[HSE] MoPtTe4 (space group P-3m1): near-Fermi-level density of states (DOS, window half-width ≈ 0.2 eV) = 0.260 states/eV per atom, degree of spin polarisation around EF = 45.06 %, highest spin moment of any atom = 2.421 μ_B